Calculated properties

iron palladium (FePd) [P-6m2], (11-20) facet, slab thickness = 4.1 Å | DFT-PBE | net magnetic moment: 1.74 μB/atom
(111) CoCu2 surface [Fm-3m], slab thickness = 6.4 Å | DFT-PBEsol (remark: doubtful: the cells may differ in a second way, such as a distortion that only some of them made, so their differences needn't come from the stated change) | net magnetic moment: 0.65 μB/atom
CoNi2Sn2S2 [C2/m] | DFT-PBE | net magnetic moment: 0.15 μB/atom
(110) B2 HfCo surface [Pm-3m], slab thickness = 13.2 Å | rev-vdW-DF2 (remark: not the ground state) | net magnetic moment: 0.12 μB/atom
(111) α-iron surface, slab thickness = 4.0 Å | DFT-PBEsol | net magnetic moment: 2.61 μB/atom
FeNiTlTeS [C222_1] | SCAN (remark: not the ground state) | net magnetic moment: 0.67 μB/atom
(100) TiTaO4 surface [I-4m2], slab thickness = 5.9 Å | DFT-PBE | net magnetic moment: 0.05 μB/atom
CoNiCu [Imm2] | optB88-vdW | net magnetic moment: 0.73 μB/atom